At the PBEsol level, ordered GaP₀.₄As₀.₄Sb₀.₂ (Cm) shows a mean electron effective mass of 0.05 electron masses.

At the PBEsol level, layered perovskite Li₂La₂Ti₃O₁₀ (at p = 4 GPa) shows a mean electron effective mass of 0.58 electron masses.

At the r2SCAN level, Mg2SSe (P3m1) shows a mean electron effective mass of 0.25 electron masses.

According to GFN1-xTB (tight binding), HfTi3O8 (Cmmm) (-3% biaxial strain in the (100) plane) (remark: doubtful) has a mean electron effective mass of 3.51 electron masses.